Calculated properties

Within GGA-PBEsol, RbLi5O6 (Imm2, No. 44) (remark: doubtful: the cell and its end members may not have kept one structure) is found to have a ΔH$_{mix}$ relative to RbO (Immm) and LiO (Immm) of 97.52 meV/atom.